{"formula": "La3Fe2Si2N3", "sg": "I4/mmm", "xc": "DFT (r2SCAN)", "volume [Å³ per atom]": 16}